According to HSE06, CsIBr [C2/m] (ordered C2/m structure with 100% unlike-atom pairs) has an energy measured from that of the Cm ordering with an unlike-pair fraction of 100% of -16.80 meV per atom.